r²SCAN+rVV10 predicts that HfSn3Te4 in I4mm has an electronic density of states near the Fermi level (within about 0.4 eV) of 0.704 states/eV per atom.
HSE06+D3(BJ) gives HfVSe4 in P21/m (remark: doubtful: the run may have ended in a false, metastable or unconverged electronic or spin state) an electronic density of states near the Fermi level (within about 0.4 eV) of 0.248 states/eV per atom.
DFT (r2SCAN) gives Ti2VGe6 in C222 an electronic density of states near the Fermi level (within about 0.4 eV) of 0.392 states/eV per atom.
DFT (r2SCAN) gives Se at the Bi position (Se_Bi) in IrAgBi2O8 in P2/m (substituted fraction x = 1/4) an electronic density of states near the Fermi level (within about 0.4 eV) of 0.479 states/eV per atom.